DFT results

formula	case	theory	remark	energy relative to the rutile phase [meV per formula unit]
anatase TiO2 with 1 In for Ti and 1 F for O in 16 formula units	lowest arrangement found, stress-free	LDA	the same calculation in r2SCAN+rVV10 missed its lab check; these methods wrongly put other TiO2 phases below rutile	-7.4
yttrium- and vanadium-doped TiO2 anatase (1 Y and 1 V in place of titanium in 16 formula units)	fully optimized lattice, most stable atomic arrangement found	r²SCAN+rVV10	this method missed its lab check; the rutile cell can't hold a distortion that may lower it; these methods wrongly put other TiO2 phases below rutile	8.2
cell of 16 TiO2 units in the α-PbO2 structure with 1 Ti exchanged for In and 1 O for Cl	fully optimized lattice, most stable atomic arrangement found	GGA-PBEsol	the same calculation in r2SCAN+rVV10 missed its lab check; the rutile cell can't hold a distortion that may lower it; these methods wrongly put other TiO2 phases below rutile; the α-PbO2-type cell's phonons weren't tested	-3.1